DFT results

crystal & space group & system & method & remark & electron affinity [eV] \\
\hline
In$_{2}$GaSb$_{3}$ & Imm2 & (010) surface, 20.3 Å thick film & DFT (PBEsol) & - & 4.26 \\
Ti$_{2}$V$_{2}$GaS$_{8}$ & Imm2 & (110) surface, 14.5 Å thick film & hybrid DFT (HSE06) & doubtful & 5.24 \\
Ca2CdAs2 & Cmc21 & (010) surface, 16.2 Å film & HSEsol & - & 2.44 \\
Ga3Al2P2Sb3 & R3m & (11-20) surface, 8.3 Å film & DFT (r2SCAN) & - & 4.04 \\
HgZn$_{4}$STe$_{4}$ & Imm2 & (100) surface, 4.3 Å thick film & DFT (PBEsol) & - & 3.33 \\
Sb$_{6}$S$_{2}$Te$_{7}$ & C2/m & (100) surface, 8.3 Å thick film & DFT (r2SCAN) & - & 4.08 \\
HfSeHBr & R3m & sheet, 3 layers & rev-vdW-DF2 & doubtful & 6.31 \\
barium copper sulfide fluoride (BaCuSF) & P4/nmm & (100) surface, 12.1 Å thick film & DFT (r2SCAN) & - & 1.48 \\
Ba$_{2}$MgBi$_{2}$ & Cmc2$_{1}$ & (110) surface, 9.6 Å thick film & hybrid DFT (HSE06) & - & 2.10 \\
CdHg$_{4}$S$_{5}$ & Cm & (010) surface, 8.3 Å thick film & hybrid DFT (HSE06) & - & 4.49 \\
SrAgTaS$_{4}$ & P2$_{1}$/m & (001) surface, 7.7 Å thick film & DFT (PBEsol) & - & 3.74 \\
SrBiO$_{2}$Br & P2$_{1}$/m & (010) surface, 6.4 Å thick film & DFT (r2SCAN) & doubtful: the cell's symmetry or starting geometry may have kept it from a lower structure & 1.81 \\